First-principles data

With r²SCAN, we obtain for tetragonal ScZrN₂ (110) (P4/mmm) (thickness t = 4.5 Å) a mean nearest-neighbour (NN) spacing of 2.193 angstrom, a height difference between the highest and lowest nuclei in the film of 2.300 angstrom and a shortest interatomic distance of 2.192 angstrom.
With GGA-PBEsol, we obtain for a (11-20) film of ZnSnSbBi (ca. 9 Å thick, in the ordered crystal's own setting, outermost Bi sites occupied by P) a mean nearest-neighbour (NN) spacing of 2.568 angstrom, an out-of-plane distance between the outermost atoms of 6.806 angstrom and a distance from a substituent to the closest unsubstituted atom of the slab of 2.336 angstrom.
With r²SCAN, we obtain for tetragonal RuNiCuAl₂ (100) (I4mm) (thickness t = 4.4 Å) a mean nearest-neighbour (NN) spacing of 2.462 angstrom, a height difference between the highest and lowest nuclei in the film of 2.981 angstrom and a shortest interatomic distance of 2.424 angstrom.
With r²SCAN, we obtain for orthorhombic ZrAsS (100) (Immm) (thickness t = 7.2 Å) a mean nearest-neighbour (NN) spacing of 2.518 angstrom, a height difference between the highest and lowest nuclei in the film of 5.870 angstrom and a shortest interatomic distance of 2.373 angstrom.
Calculations on tetragonal ScHfZnIn (110) (P4mm) (thickness t = 8.9 Å) with r²SCAN yield a mean nearest-neighbour (NN) spacing of 2.871 angstrom, a height difference between the highest and lowest nuclei in the film of 7.183 angstrom and a shortest interatomic distance of 2.723 angstrom.
Calculations on tetragonal Cu₂Al (001) (I4₁/amd) (thickness t = 22.2 Å) with r²SCAN yield a mean nearest-neighbour (NN) spacing of 2.551 angstrom, a height difference between the highest and lowest nuclei in the film of 20.28 angstrom and a shortest interatomic distance of 2.536 angstrom.
Calculations on a (100) film of Ca₂MgPt₂ (thickness of about 9 Å, with substitution of the outermost Ca by Sr) with GGA-PBEsol yield a mean nearest-neighbour (NN) spacing of 2.710 angstrom, an out-of-plane distance between the outermost atoms of 7.031 angstrom and a distance from a substituent to the closest unsubstituted atom of the slab of 2.909 angstrom.
Calculations on cubic CuSn₂ (111) (Fm3̄m) (thickness t = 11.1 Å) with r²SCAN yield a mean nearest-neighbour (NN) spacing of 2.745 angstrom, a height difference between the highest and lowest nuclei in the film of 9.262 angstrom and a shortest interatomic distance of 2.711 angstrom.
Calculations on the (100) surface of Cs2YbCl4 (I4/mmm) (5.3 Å film) with HSE yield a mean nearest-neighbour (NN) spacing of 2.917 angstrom, a height difference between the highest and lowest nuclei in the film of 3.537 angstrom and a shortest interatomic distance of 2.666 angstrom.
With HSE06+D3, we obtain for a sheet of orthorhombic ScSeCl (Pmmn) (2-layer stack) a mean nearest-neighbour (NN) spacing of 2.566 angstrom, an out-of-plane distance between the outermost atoms of 13.14 angstrom and an average interlayer distance d of 7.636 angstrom.
Calculations on tetragonal Zr₅Ru₄Cu (110) (P4/mmm) (thickness t = 4.6 Å) with r²SCAN yield a mean nearest-neighbour (NN) spacing of 2.609 angstrom, a height difference between the highest and lowest nuclei in the film of 2.324 angstrom and a shortest interatomic distance of 2.562 angstrom.
Calculations on the (100) surface of Ag2CuSnTe4 (I-42m) (9.2 Å film) with GGA-PBEsol yield a mean nearest-neighbour (NN) spacing of 2.630 angstrom, a height difference between the highest and lowest nuclei in the film of 9.210 angstrom and a shortest interatomic distance of 2.564 angstrom.
Calculations on the (11-20) surface of PbS (P63/mmc) (10.2 Å film) with GGA-PBEsol yield a mean nearest-neighbour (NN) spacing of 2.841 angstrom, a height difference between the highest and lowest nuclei in the film of 7.846 angstrom and a shortest interatomic distance of 2.798 angstrom.
Calculations on tetragonal BaAg₂In₂ (100) (P4/nmm) (thickness t = 9.5 Å) with r²SCAN yield a mean nearest-neighbour (NN) spacing of 2.934 angstrom and a shortest interatomic distance of 2.798 angstrom.
With r²SCAN+D3(BJ), we obtain for a sheet of tetragonal ytterbium oxide bromide (YbOBr) (P4/nmm) (2-layer stack) (remark: doubtful) a mean nearest-neighbour (NN) spacing of 2.501 angstrom, an out-of-plane distance between the outermost atoms of 14.09 angstrom and an average interlayer distance d of 8.468 angstrom.
Calculations on a sheet of trigonal IrSF (P3m1) (2-layer stack) with r²SCAN+D3(BJ) yield a mean nearest-neighbour (NN) spacing of 2.247 angstrom, an out-of-plane distance between the outermost atoms of 7.069 angstrom and an average interlayer distance d of 4.765 angstrom.
With GGA-PBEsol, we obtain for tetragonal AgIn₂Sn₂ (100) (I4mm) (thickness t = 13.0 Å) a mean nearest-neighbour (NN) spacing of 2.983 angstrom, a height difference between the highest and lowest nuclei in the film of 11.77 angstrom and a shortest interatomic distance of 2.797 angstrom.
With r²SCAN, we obtain for the (100) surface of LaGa2Al4 (Cmmm) (4.2 Å film) a mean nearest-neighbour (NN) spacing of 2.695 angstrom, a height difference between the highest and lowest nuclei in the film of 2.465 angstrom and a shortest interatomic distance of 2.583 angstrom.
With r²SCAN, we obtain for the (110) surface of Ti4IrRh (P4/mmm) (8.6 Å film) a mean nearest-neighbour (NN) spacing of 2.582 angstrom, a height difference between the highest and lowest nuclei in the film of 6.568 angstrom and a shortest interatomic distance of 2.561 angstrom.
Calculations on trigonal MgYNi₂Ga₂ (112̄0) (P3̄m1) (thickness t = 6.2 Å) with r²SCAN yield a mean nearest-neighbour (NN) spacing of 2.503 angstrom, a height difference between the highest and lowest nuclei in the film of 4.566 angstrom and a shortest interatomic distance of 2.359 angstrom.
With r²SCAN, we obtain for tetragonal Mg₃Ir₂Ag (110) (P4/mmm) (thickness t = 4.5 Å) a mean nearest-neighbour (NN) spacing of 2.674 angstrom, a height difference between the highest and lowest nuclei in the film of 3.502 angstrom and a shortest interatomic distance of 2.593 angstrom.
With r²SCAN, we obtain for tetragonal V₇Si (100) (I4/mmm) (thickness t = 6.3 Å) a mean nearest-neighbour (NN) spacing of 2.484 angstrom, a height difference between the highest and lowest nuclei in the film of 4.246 angstrom and a shortest interatomic distance of 2.437 angstrom.
Calculations on orthorhombic WPt₅ (100) (Cmmm) (thickness t = 3.9 Å) with r²SCAN yield a mean nearest-neighbour (NN) spacing of 2.567 angstrom, a height difference between the highest and lowest nuclei in the film of 2.929 angstrom and a shortest interatomic distance of 2.510 angstrom.
With GGA-PBEsol, we obtain for a (10-10) film of ScInTe₂ (ca. 11 Å thick, in the ordered crystal's own setting, outermost In sites occupied by Tl) a mean nearest-neighbour (NN) spacing of 2.873 angstrom, an out-of-plane distance between the outermost atoms of 9.919 angstrom and a distance from a substituent to the closest unsubstituted atom of the slab of 3.129 angstrom.